{"compound": "MoTi3C3N", "space_group": "Amm2", "method": "r2SCAN+D3(BJ)-ATM+SOC", "density of electronic states g(E) within roughly 0.2 eV on either side of the Fermi level [states/eV per atom]": 0.361}
{"compound": "InZnTiHf", "space_group": "P4mm", "method": "PET-OMAD-S (machine-learned potential)", "elastic modulus C44 [GPa]": 78.24, "ν (Hill average)": 0.303, "polycrystalline longitudinal sound velocity [km s⁻¹]": 4.282, "v_t (polycrystal) [km s⁻¹]": 2.277, "elastic Debye temperature θ_D [K]": 289.6}